Calculated properties

formula  symmetry  case  method  remark  result
LiHf₃O₆  #8  lattice parameters set to LiTi₃O₆ values  MS-B86bl  -  density of states within about 0.2 eV of the Fermi level 0.190 states/eV per atom
Cd₃Hg₃S₂Te₄  #6  -  Stillinger-Weber (force field)  -  shear modulus (Hill average) 19.89 GPa; Young's modulus (Hill average) 52.43 GPa; Poisson's ratio (Hill average) 0.318; longitudinal speed of sound in a polycrystal 3.302 km/s; transverse speed of sound in a polycrystal 1.705 km/s; elastic Debye temperature 181.7 K
ZrPo  P63/mmc  +1.5% uniaxial strain along [1-100], other dimensions held  DFT-PBEsol  without LO-TO splitting  highest zone-center phonon frequency 170 cm⁻¹
Lu₂FeGaC  #123  -  HISS  -  calculated band gap 0.0 eV